Calculated properties

PbCdTe2 [R-3m] was studied in LDA (remark: doubtful), where its density of states within about 0.4 eV of the Fermi level equals 0.161 states/eV per atom. Within PBEsol, Fe3CoIr3In [Pmmm] is found to have a density of states within about 0.4 eV of the Fermi level of 0.961 states/eV per atom, a spin polarisation near the Fermi level of -32.51 %, a largest spin moment on one atom of 2.942 μB and an energy of mixing from Fe3Ir4In and Fe3Co4In in the Pmmm structure of -10.29 meV/atom. Within r²SCAN+SOC, Ta substituting for V in D022 VAl3 [I4/mmm] (20% Ta) is found to have a density of states within about 0.4 eV of the Fermi level of 0.192 states/eV per atom. An indium atom occupying an aluminum lattice site (In_Al) in full-Heusler VMn2Al (1 of 8 replaced) was studied in SCAN (remark: doubtful), where its density of states within about 0.4 eV of the Fermi level equals 0.439 states/eV per atom, its spin polarisation near the Fermi level equals 7.73 %, its net spin moment of the cell equals 35.64 μB and its largest spin moment on one atom equals 3.385 μB. An indium atom occupying a tin lattice site (In_Sn) (site 1 of 5) in SnGe [Imm2] (x_In = 10%) was studied in PBE (remark: doubtful), where its density of states within about 0.4 eV of the Fermi level equals 0.184 states/eV per atom. Within PBE, P substituting for C in Si3C [P-4m2] (1 in 8) is found to have a density of states within about 0.4 eV of the Fermi level of 0.102 states/eV per atom. Within PBEsol, a neutral molybdenum monovacancy (V_Mo) in TiMoSi4 [P2/c] (24 atoms per supercell) is found to have a density of states within about 0.4 eV of the Fermi level of 0.359 states/eV per atom. The neutral lutetium self-interstitial (Lu_i) in fluorite-type lutetium dihydride (24 atoms per supercell) was studied in LDA (remark: doubtful), where its density of states within about 0.4 eV of the Fermi level equals 0.316 states/eV per atom. Within PBE+SOC, Nb4S5Se3 [P3m1] (remark: doubtful: the average over energy may be far from the value at the Fermi level itself, and can even change the other way) is found to have a density of states within about 0.4 eV of the Fermi level of 0.696 states/eV per atom. Within r²SCAN, a neutral Hf vacancy (site 1 of 2) in Hf3ZrC4 [Pmmm] (32-atom cell) is found to have a density of states within about 0.4 eV of the Fermi level of 0.241 states/eV per atom. The (11-20) surface of nickeline (nickel monoarsenide) [P63/mmc] (7.2 Å thick film) was studied in LDA, where its density of states within about 0.4 eV of the Fermi level equals 0.598 states/eV per atom. Within PBEsol, neutral boron at an interstitial site (B_i) in elemental ruthenium [Fm-3m] (36 atoms per supercell) is found to have a density of states within about 0.4 eV of the Fermi level of 0.999 states/eV per atom. Within WC, a zinc atom occupying an indium lattice site (Zn_In) in Ti2InN MAX phase (x_Zn = 25%) is found to have a density of states within about 0.4 eV of the Fermi level of 0.491 states/eV per atom. Within PBE, a neutral zirconium monovacancy (V_Zr) in HfZrCN [P4/mmm] (32 atoms per supercell) is found to have a density of states within about 0.4 eV of the Fermi level of 0.190 states/eV per atom. An oxygen atom occupying a phosphorus lattice site (O_P) (next to 1 Si and 3 Zn) in zinc silicon diphosphide [R3m] (1 of 14 replaced) was studied in PBEsol, where its density of states within about 0.4 eV of the Fermi level equals 0.141 states/eV per atom. Within PBE, ZrTiAl2Sb2 [F222] is found to have a density of states within about 0.4 eV of the Fermi level of 0.472 states/eV per atom.